Computed values

## L12 Ni3Fe (Pm-3m), +2% biaxial strain in the (001) plane
GGA-PBE results
density of states within about 0.2 eV of the Fermi level: 0.745 states/eV per atom
spin polarisation near the Fermi level: -59.36 %
largest spin moment on one atom: 2.961 μB
energy relative to the unstrained cell: 6.220 meV/atom
mean in-plane stress, positive in tension: 4.474 GPa
experiment: unstrained Ni3Fe (Cu3Au type, Pm-3m): ordered moment = 2.99 μB (for Fe, ordered state)

## ordered RuP0.5As0.5 (Pmc21), +6.75% shear strain between [010] and [001]
GGA-PBE results
density of states within about 0.2 eV of the Fermi level: 0.553 states/eV per atom
energy relative to the unstrained cell: 13.39 meV/atom
shear stress: 4.231 GPa

## ScP (scandium phosphide) (Fm-3m), on the lattice of PrP
GGA-PBE results
density of states within about 0.2 eV of the Fermi level: 0.112 states/eV per atom
shear modulus (Hill average): 23.03 GPa
Young's modulus (Hill average): 51.63 GPa
elastic constant C11: 34.38 GPa
elastic constant C12: 16.84 GPa
elastic constant C44: 42.96 GPa

## MnFePtNi intermetallic (Pmmm), +2.4% uniaxial strain along [100], other dimensions held
WC results
density of states within about 0.2 eV of the Fermi level: 1.127 states/eV per atom
spin polarisation near the Fermi level: -37.25 %
largest spin moment on one atom: 3.334 μB

## TaVS5 (Pm), at 5 GPa
r²SCAN results
density of states within about 0.2 eV of the Fermi level: 0.281 states/eV per atom

## ordered HfSe1.5Te0.5 (P3m1), on the lattice of Pt2Se3Te
PBE+D3(BJ) results
density of states within about 0.2 eV of the Fermi level: 0.240 states/eV per atom
Drude plasma energy (mean over directions): 2.607 eV
Drude plasma energy (in the basal plane): 3.032 eV
resistivity times mean free path, ρλ (mean over directions): 37.64 10⁻¹⁶ Ω m²
resistivity times mean free path, ρλ (in the basal plane): 28.65 10⁻¹⁶ Ω m²

## Sn2CS2 (I4/mmm)
rVV10 results
density of states within about 0.2 eV of the Fermi level: 0.291 states/eV per atom

## LaAlPb intermetallic (I41md)
revTPSS results
density of states within about 0.2 eV of the Fermi level: 0.383 states/eV per atom

## molybdenum palladium germanide MoPdGe (P-62m)
GGA-PBE results
density of states within about 0.2 eV of the Fermi level: 0.876 states/eV per atom

## Mn2AlC2 (Cmmm), on the lattice of Mn2AlB2
LDA results
density of states within about 0.2 eV of the Fermi level: 0.582 states/eV per atom
spin polarisation near the Fermi level: 16.19 %
largest spin moment on one atom: 1.339 μB

## rocksalt germanium carbide
LDA results
density of states within about 0.2 eV of the Fermi level: 0.408 states/eV per atom
mean Fermi velocity: 6.877 10⁵ m/s
energy relative to the R-3m structure: 712.2 meV/atom

## Pb5C4Ge (P3m1), at 1 GPa
r²SCAN+D3(BJ) results
density of states within about 0.2 eV of the Fermi level: 0.220 states/eV per atom

## rocksalt vanadium carbide
LDA results
density of states within about 0.2 eV of the Fermi level: 0.552 states/eV per atom
mean Fermi velocity: 4.730 10⁵ m/s

## ScNbPS2 (R3m), -1.5% biaxial strain in the (0001) plane
optB88-vdW results
density of states within about 0.2 eV of the Fermi level: 0.450 states/eV per atom
energy relative to the unstrained cell: 4.715 meV/atom
mean in-plane stress, positive in tension: -2.710 GPa

## GaAl2 intermetallic (P-3m1), +2.4% biaxial strain in the (0001) plane
BLYP results
density of states within about 0.2 eV of the Fermi level: 0.393 states/eV per atom
mean Fermi velocity: 13.35 10⁵ m/s

## LaBr2, sheet
GGA-PBEsol results
density of states within about 0.2 eV of the Fermi level: 1.494 states/eV per atom

## potassium magnesium mercury bromide K2MgHgBr6 (P4/mmm), at 4.5 GPa
GGA-PBE results
density of states within about 0.2 eV of the Fermi level: 0.039 states/eV per atom

## Mn3CuAu2Sn2 (Amm2), -1% uniaxial strain along [100]
vdW-DF-C09 results
density of states within about 0.2 eV of the Fermi level: 0.653 states/eV per atom
spin polarisation near the Fermi level: -13.83 %
largest spin moment on one atom: 3.113 μB
energy relative to the unstrained cell: 0.161 meV/atom
uniaxial stress, positive in tension: -1.050 GPa

## Fe7Ni (C2/m), -1% biaxial strain in the (001) plane
LDA results
density of states within about 0.2 eV of the Fermi level: 1.213 states/eV per atom
spin polarisation near the Fermi level: 8.38 %
largest spin moment on one atom: 1.933 μB
energy relative to the unstrained cell: 3.463 meV/atom
mean in-plane stress, positive in tension: -5.116 GPa

## ε-titanium monoxide
SCAN results
remark: doubtful
density of states within about 0.2 eV of the Fermi level: 0.106 states/eV per atom

## lead germanide PbGe (P63mc)
GGA-PBEsol results
density of states within about 0.2 eV of the Fermi level: 0.162 states/eV per atom
mean Fermi velocity: 4.181 10⁵ m/s

## α-zirconium monosilicide (Pnma), +3% biaxial strain in the (001) plane
r²SCAN results
density of states within about 0.2 eV of the Fermi level: 0.246 states/eV per atom
energy relative to the unstrained cell: 28.84 meV/atom
mean in-plane stress, positive in tension: 8.207 GPa

## vanadium molybdenum silicide VMoSi2 (Pmmm)
AM05 results
density of states within about 0.2 eV of the Fermi level: 0.686 states/eV per atom
mean Fermi velocity: 4.913 10⁵ m/s

## Ti (Im-3m)
BLYP results
density of states within about 0.2 eV of the Fermi level: 2.371 states/eV per atom
mean Fermi velocity: 2.917 10⁵ m/s